First-principles data

[r2SCAN+rVV10 with HSE06 band edges] Ge4Se3S (P-1), Bi on Se's site, an ordered alloy, on the 2i site with 3 Ge neighbours at a mean 2.57 Å (remark: a further charge may be stable; this method missed its lab check): q_max (stable charge states) = 0.00 e, lowest thermodynamically stable charge state = -1 e